Computed values

We ran ωB97X on Lu2Se3 (C2/m, monoclinic) and found that its calculated lowest direct bandgap is 7.066 eV.
When CdTe (Pnma, orthorhombic) is calculated with HSEsol, the calculated band gap E_g is 1.1 eV. Measurements on CdTe (sphalerite, F-43m) find a band gap of 1.5 eV (at Γ).
We ran r2SCAN+SOC on Al4Zn2PdNiEu2 (Amm2, orthorhombic) and found that its calculated band gap E_g is 0.0 eV.
We ran DFT (PBEsol) on RhKTe2 (R-3m, rhombohedral) and found that its C33 is 49.73 GPa, its C44 is 20.23 GPa, its Poisson's ratio (Hill) is 0.276, its v_L (polycrystal) is 3.551 km/s, its aggregate shear-wave velocity V_S is 1.974 km/s and its elastic Debye temperature θ_D is 217.2 K.
We ran hybrid DFT (HSE06) on InHgPSe (R3m, rhombohedral) and found that its enthalpy of formation is -0.3 eV/atom.
We ran HSE06+D3(BJ) on PtSnS3Se (Cm, monoclinic) (uniaxial [001] strain of +2%) and found that its lowest zone-centre optic mode frequency (negative when imaginary) is 94.29 cm⁻¹.
When GaCu2Mn (Fm-3m, cubic) is calculated with DFT (PBEsol), the calculated band gap E_g is 0.0 eV.
We ran TPSS on L10 IrV (P4/mmm, tetragonal) (applied [110]–[001] shear of +3.6%) and found that its density of states N(E) averaged over approximately E_F ± 0.2 eV is 1.083 states/eV per atom, its average electron speed at the Fermi level is 4.433 10⁵ m/s, its strain energy is 9.279 meV per atom and its τ_shear is 5.986 GPa.
We ran DFT (PBEsol) on Zn2CdSSe2 (Cm, monoclinic) (uniaxial [100] strain of +1%) and found that its volume per atom is 23 Å3/atom.
When In5Ga2As7 (R3m) is calculated with PET-OMAD-S (machine-learned potential), the modulus of rigidity (Hill average) is 26.44 GPa, the E_VRH is 68.15 GPa, the C11 is 93.52 GPa, the C12 is 34.42 GPa, the C13 is 31.15 GPa and the C33 is 104.0 GPa.
When NiCu5Co2 (P2/m, monoclinic) is calculated with DFT (PBEsol), the net magnetic moment μ is 0.4 μB/atom.
We ran DFT (r2SCAN) on Li3PTeSe3 (Cm, monoclinic) ((100) biaxial strain, ε = +1.5%) and found that its ε_s is 9.